transition-state theory with Eckart tunneling on PW6B95-D3(BJ)//ωB97X-D3(BJ) gives the gas-phase insertion of Cu(acac) into H2O to form CuH(acac)(OH) (acac: acetylacetonate) (remark: the same calculation in ωB97M-V missed its lab check on rates; in ωB97M-V at 300 °C it's limited by the product's own Gibbs energy, so only an upper bound; a species has a lower, rearranged form; may be far slower at low pressure) a log₁₀ of the second-order rate constant (cm³ molecule⁻¹ s⁻¹) in the infinite-pressure limit at 100 °C of -28.8, a log₁₀ of the second-order rate constant (cm³ molecule⁻¹ s⁻¹) in the infinite-pressure limit at 200 °C of -25.6, a log₁₀ of the second-order rate constant (cm³ molecule⁻¹ s⁻¹) in the infinite-pressure limit at 300 °C of -23.4 and a log₁₀ of the second-order rate constant (cm³ molecule⁻¹ s⁻¹) in the infinite-pressure limit at 400 °C of -21.8.